DFT results

gallium zinc oxide (amorphous, 1 Ga per 1 Zn), O atom (neighbours Ga at 1.85 Å (which has 4 O), Ga at 1.86 Å (5 O), Zn at 2.00 Å (4 O); 1.65 Å from the defect) at an O vacancy (charge +2; the missing O was bonded to 2 Ga and 1 Zn; nearest metals Zn at 1.8 Å, Ga at 2.0 Å, Ga at 2.4 Å, Ga at 3.0 Å and Zn at 3.2 Å) by LAK on r²SCAN geometries (remark: such values missed their lab check; a learned potential made the glass) → nuclear quadrupole coupling constant C_Q of ¹⁷O 5.65 MHz, quadrupole asymmetry parameter η 0.58
indium zinc oxide (amorphous, 1 In per 5 Zn), O atom (bonded to 4 Zn at 1.88 to 2.09 Å), defect-free, quenched sample 4 by HSE06 on r²SCAN geometries (remark: such values missed their lab check; a learned potential made the glass) → nuclear quadrupole coupling constant C_Q of ¹⁷O 3.19 MHz
indium gallium oxide (amorphous, 2 In per 1 Ga), O atom (bonded to 3 In; 3.64 Å from the defect) at an O vacancy (charge 0; the missing O was bonded to 2 In and 1 Ga; nearest metals In at 1.7 Å, In at 1.9 Å, Ga at 2.0 Å, In at 3.6 Å and In at 3.8 Å) by HSE06 on r²SCAN geometries (remark: such values missed their lab check; a learned potential made the glass) → nuclear quadrupole coupling constant C_Q of ¹⁷O 5.37 MHz
indium gallium oxide (amorphous, 3 In per 1 Ga), O atom (bonded to 2 In and 1 Ga at 1.85 to 2.25 Å), defect-free, quenched sample 5 by r2SCAN (remark: such values missed their lab check; a learned potential made the glass) → nuclear quadrupole coupling constant C_Q of ¹⁷O 4.89 MHz, quadrupole asymmetry parameter η 0.68
indium zinc oxide (amorphous, 5 In per 1 Zn), O atom (bonded to 4 In; 2.70 Å from the defect) at interstitial H (charge -1; as H on metal; nearest metals In at 1.8 Å, In at 1.9 Å, Zn at 2.2 Å, Zn at 3.5 Å and In at 3.5 Å) by LAK on r²SCAN geometries (remark: such values missed their lab check; a learned potential made the glass; usually not the lowest form at this charge) → nuclear quadrupole coupling constant C_Q of ¹⁷O 2.97 MHz
amorphous In2O3 (a-In2O3), O atom (bonded to 4 In; 3.18 Å from the defect) at interstitial H (charge +1; as a hydroxyl; nearest metals In at 2.6 Å, In at 2.7 Å, In at 2.7 Å, In at 2.9 Å and In at 2.9 Å) by r2SCAN (remark: such values missed their lab check; a learned potential made the glass) → nuclear quadrupole coupling constant C_Q of ¹⁷O 1.60 MHz, quadrupole asymmetry parameter η 0.52
indium gallium oxide (amorphous, 1 In per 2 Ga), O atom (bonded to 1 In and 2 Ga at 1.85 to 2.10 Å) (the lower in coupling of 2 such), defect-free, quenched sample 8 by HSE06 on r²SCAN geometries (remark: such values missed their lab check; a learned potential made the glass) → nuclear quadrupole coupling constant C_Q of ¹⁷O 4.75 MHz
indium gallium oxide (amorphous, 1 In per 1 Ga), O atom (bonded to 4 In; 2.85 Å from the defect) at an O vacancy holding one H (charge -1; as H on metal; the missing O was bonded to 3 In and 1 Ga; nearest metals Ga at 1.9 Å, In at 2.4 Å, In at 2.6 Å, In at 2.7 Å and In at 3.1 Å) by r2SCAN (remark: such values missed their lab check; a learned potential made the glass; it may ionize in a larger cell; metals trap two of the electrons, and in HSE06 such forms are almost never as stable as charge +1; includes a lasting rearrangement of the glass) → nuclear quadrupole coupling constant C_Q of ¹⁷O -2.42 MHz, quadrupole asymmetry parameter η 0.73
amorphous Ga2O3 (a-Ga2O3), O atom (bonded to 2 Ga; to 3 Ga without the defect; 3.97 Å from the defect) at interstitial H (charge -1; as a hydroxyl; nearest metals Ga at 2.4 Å, Ga at 2.6 Å, Ga at 2.6 Å, Ga at 2.7 Å and Ga at 2.8 Å) by LAK on r²SCAN geometries (remark: such values missed their lab check; a learned potential made the glass; metals trap two of the electrons; includes a lasting rearrangement of the glass) → nuclear quadrupole coupling constant C_Q of ¹⁷O -4.32 MHz
gallium zinc oxide (amorphous, 5 Ga per 1 Zn), O atom (bonded to 1 Ga and 2 Zn; 2.72 Å from the defect) at an O vacancy with one H 2.9 Å away (charge -1; as H on metal; the missing O was bonded to 3 Ga; the metals nearest to the vacant site are Ga at 1.5 Å, Ga at 1.6 Å, Ga at 2.1 Å, Ga at 3.1 Å and Ga at 3.5 Å) by HSE06 on r²SCAN geometries (remark: such values missed their lab check; a learned potential made the glass; metals trap two of the electrons) → nuclear quadrupole coupling constant C_Q of ¹⁷O 5.61 MHz
amorphous InGaZnO_x (In/Ga/Zn molar ratio 4/1/1), O atom (bonded to 1 In and 2 Ga; to 2 In and 2 Ga without the defect; 3.17 Å from the defect) at interstitial H (charge -1; as H on metal; nearest metals In at 1.8 Å, Zn at 2.0 Å, In at 2.6 Å, Ga at 3.0 Å and Ga at 3.2 Å) by r2SCAN (remark: such values missed their lab check; a learned potential made the glass; usually not the lowest form at this charge) → nuclear quadrupole coupling constant C_Q of ¹⁷O 4.73 MHz, quadrupole asymmetry parameter η 0.39
gallium zinc oxide (amorphous, 1 Ga per 2 Zn), O atom (bonded to 1 Ga and 3 Zn at 1.91 to 2.06 Å), defect-free, quenched sample 6 by HSE06 on r²SCAN geometries (remark: such values missed their lab check; a learned potential made the glass; the sign means little, as η is near 1) → nuclear quadrupole coupling constant C_Q of ¹⁷O -1.68 MHz
amorphous In-Ga-Zn oxide (In:Ga:Zn = 2:3:1), O atom (bonded to 2 In, 1 Ga and 1 Zn; 3.10 Å from the defect) at an O vacancy holding one H (charge +1; as H on metal; the missing O was bonded to 2 In and 2 Ga; nearest metals Ga at 1.9 Å, In at 2.3 Å, Ga at 2.5 Å, In at 2.8 Å and Ga at 3.6 Å) by r2SCAN (remark: such values missed their lab check; a learned potential made the glass) → nuclear quadrupole coupling constant C_Q of ¹⁷O -2.29 MHz, quadrupole asymmetry parameter η 0.85
indium zinc oxide (amorphous, 1 In per 3 Zn), O atom (bonded to 2 In and 2 Zn at 1.98 to 2.22 Å), defect-free, quenched sample 5 by HSE06 on r²SCAN geometries (remark: such values missed their lab check; a learned potential made the glass) → nuclear quadrupole coupling constant C_Q of ¹⁷O -1.76 MHz
amorphous InGaZnO_x (In/Ga/Zn molar ratio 1/2/1), O atom (bonded to 3 Ga; 2.94 Å from the defect) at an O vacancy with one H 2.4 Å away (charge -1; as H on metal; the missing O was bonded to 3 Ga; the metals nearest to the vacant site are Ga at 1.4 Å, Zn at 2.0 Å, Ga at 2.3 Å, Zn at 3.0 Å and Ga at 3.2 Å) by HSE06 on r²SCAN geometries (remark: such values missed their lab check; a learned potential made the glass; metals trap two of the electrons, and in HSE06 such forms are almost never as stable as charge +1) → nuclear quadrupole coupling constant C_Q of ¹⁷O 5.70 MHz
gallium zinc oxide (amorphous, 1 Ga per 5 Zn), O atom (bonded to 3 Zn at 1.85 to 1.88 Å), defect-free, quenched sample 3 by HSE06 on r²SCAN geometries (remark: such values missed their lab check; a learned potential made the glass) → nuclear quadrupole coupling constant C_Q of ¹⁷O 5.00 MHz
amorphous InGaZnO_x (In/Ga/Zn molar ratio 3/1/2), O atom (bonded to 3 In and 1 Zn; 2.89 Å from the defect) at an O vacancy (charge 0; the missing O was bonded to 3 In and 1 Ga; nearest metals In at 1.5 Å, Ga at 1.8 Å, In at 2.3 Å, In at 2.4 Å and Zn at 3.0 Å) by r2SCAN (remark: such values missed their lab check; a learned potential made the glass; it may ionize in a larger cell) → nuclear quadrupole coupling constant C_Q of ¹⁷O -3.38 MHz, quadrupole asymmetry parameter η 0.40
amorphous InGaZnO_x (In/Ga/Zn molar ratio 1/4/1), O atom (bonded to 3 Ga at 1.86 to 1.89 Å), defect-free, quenched sample 4 by r2SCAN (remark: such values missed their lab check; a learned potential made the glass) → nuclear quadrupole coupling constant C_Q of ¹⁷O 5.76 MHz, quadrupole asymmetry parameter η 0.44
amorphous InGaZnO_x (In/Ga/Zn molar ratio 2/1/3), O atom (bonded to 3 In and 1 Zn at 1.96 to 2.40 Å), defect-free, quenched sample 6 by HSE06 on r²SCAN geometries (remark: such values missed their lab check; a learned potential made the glass; the sign means little, as η is near 1) → nuclear quadrupole coupling constant C_Q of ¹⁷O 2.44 MHz
indium zinc oxide (amorphous, 2 In per 1 Zn), O atom (bonded to 4 In; 2.64 Å from the defect) at an O vacancy holding one H (charge +1; as H on metal; the missing O was bonded to 3 In and 1 Zn; nearest metals Zn at 2.0 Å, In at 2.1 Å, In at 2.2 Å, In at 2.8 Å and In at 3.5 Å) by r2SCAN (remark: such values missed their lab check; a learned potential made the glass; the sign means little, as η is near 1) → nuclear quadrupole coupling constant C_Q of ¹⁷O -2.33 MHz, quadrupole asymmetry parameter η 0.97
amorphous InGaZnO_x (In/Ga/Zn molar ratio 5/1/3), O atom (bonded to 2 In and 1 Zn at 1.98 to 2.05 Å), defect-free, quenched sample 5 by r2SCAN (remark: such values missed their lab check; a learned potential made the glass) → nuclear quadrupole coupling constant C_Q of ¹⁷O 5.38 MHz, quadrupole asymmetry parameter η 0.36
amorphous In-Zn oxide (In:Zn = 1:2), O atom (bonded to 1 In and 3 Zn; 3.37 Å from the defect) at an O vacancy (charge +2; the missing O was bonded to 1 In and 3 Zn; nearest metals Zn at 2.0 Å, Zn at 2.1 Å, Zn at 2.5 Å, In at 2.8 Å and In at 2.9 Å) by LAK on r²SCAN geometries (remark: such values missed their lab check; a learned potential made the glass; includes a lasting rearrangement of the glass) → nuclear quadrupole coupling constant C_Q of ¹⁷O -2.81 MHz
indium gallium oxide (amorphous, 1 In per 5 Ga), O atom (bonded to 1 In and 2 Ga; 3.40 Å from the defect) at an O vacancy holding two H (charge +2; as one H on metal and a hydroxyl; the missing O was bonded to 3 Ga; nearest metals Ga at 1.9 Å, Ga at 1.9 Å, Ga at 3.1 Å, Ga at 3.8 Å and Ga at 3.9 Å) by LAK on r²SCAN geometries (remark: such values missed their lab check; a learned potential made the glass) → nuclear quadrupole coupling constant C_Q of ¹⁷O 6.06 MHz
indium zinc oxide (amorphous, 1 In per 1 Zn), O atom (bonded to 1 In and 2 Zn; 3.41 Å from the defect) at interstitial H (charge +1; as a hydroxyl; nearest metals Zn at 2.5 Å, Zn at 2.5 Å, In at 2.7 Å, In at 3.0 Å and In at 3.0 Å) by r2SCAN (remark: such values missed their lab check; a learned potential made the glass) → nuclear quadrupole coupling constant C_Q of ¹⁷O -3.25 MHz, quadrupole asymmetry parameter η 0.77
gallium zinc oxide (amorphous, 2 Ga per 1 Zn), O atom (bonded to 2 Ga and 1 Zn; 2.79 Å from the defect) at interstitial H (charge -1; as a hydroxyl; nearest metals Ga at 2.5 Å, Zn at 2.5 Å, Zn at 2.5 Å, Ga at 3.0 Å and Ga at 3.0 Å) by LAK on r²SCAN geometries (remark: such values missed their lab check; a learned potential made the glass; metals trap two of the electrons; includes a lasting rearrangement of the glass) → nuclear quadrupole coupling constant C_Q of ¹⁷O 5.05 MHz
amorphous InGaZnO_x (In/Ga/Zn molar ratio 2/1/2), O atom (bonded to 1 In and 3 Zn at 1.92 to 2.13 Å), defect-free, quenched sample 5 by r2SCAN (remark: such values missed their lab check; a learned potential made the glass) → nuclear quadrupole coupling constant C_Q of ¹⁷O -1.98 MHz, quadrupole asymmetry parameter η 0.46
amorphous In-Ga-Zn oxide (In:Ga:Zn = 3:2:1), O atom (bonded to 2 In, 1 Ga and 1 Zn at 1.88 to 2.65 Å), defect-free, quenched sample 6 by r2SCAN (remark: such values missed their lab check; a learned potential made the glass) → nuclear quadrupole coupling constant C_Q of ¹⁷O 4.55 MHz, quadrupole asymmetry parameter η 0.52
melt-quenched amorphous InGaZnO4 (quench rate 3 K/ps), O atom (bonded to 1 In and 3 Zn; 3.34 Å from the defect) at an O vacancy with one H 4.4 Å away (charge +1; as H on metal; the missing O was bonded to 2 Ga and 1 Zn; the metals nearest to the vacant site are Ga at 1.8 Å, Ga at 2.0 Å, Zn at 2.7 Å, Zn at 2.9 Å and Zn at 3.2 Å) by r2SCAN (remark: such values missed their lab check; a learned potential made the glass) → nuclear quadrupole coupling constant C_Q of ¹⁷O 0.89 MHz, quadrupole asymmetry parameter η 0.77
amorphous InGaZnO_x (In/Ga/Zn molar ratio 4/2/3), O atom (bonded to 3 In and 1 Zn; 2.56 Å from the defect) at an O vacancy with one H 2.2 Å away (charge -1; as H on metal; the missing O was bonded to 1 In, 1 Ga and 2 Zn; the metals nearest to the vacant site are Zn at 1.4 Å, Ga at 1.5 Å, Zn at 2.0 Å, In at 2.4 Å and Zn at 3.4 Å) by HSE06 on r²SCAN geometries (remark: such values missed their lab check; a learned potential made the glass; it may ionize in a larger cell; metals trap two of the electrons, and in HSE06 such forms are almost never as stable as charge +1) → nuclear quadrupole coupling constant C_Q of ¹⁷O -3.43 MHz
amorphous InGaZnO_x (In/Ga/Zn molar ratio 3/1/1), O atom (bonded to 3 In and 1 Zn; 3.16 Å from the defect) at interstitial H (charge +1; as a hydroxyl; nearest metals Zn at 2.4 Å, Zn at 2.4 Å, In at 2.7 Å, In at 2.9 Å and Ga at 3.0 Å) by HSE06 on r²SCAN geometries (remark: such values missed their lab check; a learned potential made the glass) → nuclear quadrupole coupling constant C_Q of ¹⁷O -1.54 MHz
amorphous InGaZnO_x (In/Ga/Zn molar ratio 1/3/6), O atom (neighbours Ga at 1.80 Å (which has 4 O), Zn at 1.92 Å (4 O), Zn at 1.94 Å (2 O); 3.05 Å from the defect) at an O vacancy holding one H (charge -1; as H on metal; the missing O was bonded to 1 Ga and 3 Zn; nearest metals Zn at 1.5 Å, Ga at 1.7 Å, Zn at 2.0 Å, Zn at 2.3 Å and Ga at 3.5 Å) by HSE06 on r²SCAN geometries (remark: such values missed their lab check; a learned potential made the glass; metals trap two of the electrons, and in HSE06 such forms are almost never as stable as charge +1) → nuclear quadrupole coupling constant C_Q of ¹⁷O 4.68 MHz, quadrupole asymmetry parameter η 0.61